DFT results

## Ru substituting for Al at the coincidence interface of Al3Sc(111) with two sheets of graphene, most stable site, one solute atom per 0.87 nm², matched at 3:16 surface cells, rotated by 30°, graphene strained by 1.8% and 1.8%
r2SCAN+rVV10 results
remark: an idealized interface, with no sites tried inside the graphene; a lower, rearranged form isn't counted
shortest Ru-Al distance from the solute: 2.78 Å
shortest Ru-Sc distance from the solute: 2.83 Å
Bader charge of the Ru solute: -2.31 e
Voronoi volume of the Ru solute: 16.0 Å³